Simulation summary

r2SCAN run on Rb2Mg(H2P2O7)2·2H2O (#2) finished: hole mass (at 13° from b) = 32 m_e, hole mass (at 5° from a) = 42 m_e
r2SCAN+U run on BaFe2Nb2(PO4)6 (R3) finished: hole mass (in the ab plane) = 15 m_e, hole mass (along c) = 13 m_e
r2SCAN+U run on BaCo2(PO4)2 (#148) finished: hole mass (in the ab plane) = 5.0 m_e
r2SCAN+rVV10 run on RbNaSe3 (Cmc21) finished: hole mass (along a) = 1.3 m_e, hole mass (along c) = 2.9 m_e, hole mass (along b) = 17 m_e
r2SCAN+rVV10 run on FrBrCl (I4/mmm) finished: hole mass (in the ab plane) = 14 m_e, hole mass (along c) = 0.61 m_e
r2SCAN+U run on NaZnCrCl6 (#163) finished: hole mass (in the ab plane) = 6.6 m_e, hole mass (along c) = 4.3 m_e
r2SCAN run on Ag2Nb4O11 (Cc) finished: hole mass (along c) = 4.3 m_e, hole mass (along b) = 17 m_e, hole mass (normal to the bc plane) = 18 m_e
r2SCAN+rVV10 run on Na5AtBr4 (C2/m) finished: hole mass (along b) = 0.32 m_e
r2SCAN run on NaBa4B10O18BrF2 (#14) finished: hole mass (along b) = 6.7 m_e, hole mass (at 29° from [101]) = 9.4 m_e
r2SCAN+U run on Sr9Cr5O18 (Cmc21) finished: hole mass (along b) = 13 m_e, hole mass (along c) = 24 m_e
r2SCAN run on CaBeSi2O6 (#15) finished: hole mass (at 16° from the normal to the bc plane) = 1.7 m_e, hole mass (at 16° from c) = 6.0 m_e, hole mass (along b) = 9.3 m_e
r2SCAN+rVV10 run on BaYCuTeSe2 (#63) finished: hole mass (along a) = 0.24 m_e, hole mass (along c) = 0.86 m_e, hole mass (along b) = 2.5 m_e
r2SCAN run on Li4Mo5O17 (#2) finished: hole mass (at 12° from a) = 12 m_e, hole mass (at 13° from c) = 47 m_e
r2SCAN run on Ce3Ti2N6 (I4/mmm) finished: hole mass (in the ab plane) = 14 m_e
r2SCAN+rVV10 run on Ge4SiS6 (#9) finished: hole mass (at 9° from a) = 1.3 m_e, hole mass (at 9° from the normal to the ab plane) = 1.6 m_e, hole mass (along b) = 2.3 m_e
r2SCAN run on Y4Si2O7S3 (I41/amd) finished: hole mass (in the ab plane) = 7.5 m_e, hole mass (along c) = 3.8 m_e
r2SCAN+rVV10 run on CsCeSiSe4 (#19) finished: hole mass (along b) = 27 m_e
r2SCAN+U run on Sr3FeMoO7 (#107) finished: hole mass (in the ab plane) = 1.0 m_e
r2SCAN+rVV10 run on C14H12Ag2N8S2 (#41) finished: hole mass (along a) = 1.8 m_e, hole mass (along c) = 2.5 m_e
r2SCAN+U run on Sr3AcV2O8 (#5) finished: hole mass (along [10−1]) = 1.4 m_e, hole mass (along [101]) = 1.8 m_e
r2SCAN run on Cs3ZnH5 (#140) finished: hole mass (in the ab plane) = 0.94 m_e, hole mass (along c) = 0.69 m_e
r2SCAN+U run on MnV5O12 (C2) finished: hole mass (at 6° from a) = 1.5 m_e, hole mass (along b) = 2.0 m_e, hole mass (at 6° from the normal to the ab plane) = 15 m_e
r2SCAN run on LiY2OsO6 (#14) finished: hole mass (at 2° from the normal to the ab plane) = 2.2 m_e, hole mass (along b) = 3.6 m_e, hole mass (at 2° from a) = 4.4 m_e
r2SCAN+U run on Rb2FeF5 (#62) finished: hole mass (along b) = 25 m_e